First-principles data

V18Cu2NiP3 [P3] by HSE06 hybrid DFT (remark: doubtful: it includes the strain energy of another functional's geometry) → ΔE_mix vs. P3 V6NiP and P3 V6CuP 0.591 meV per atom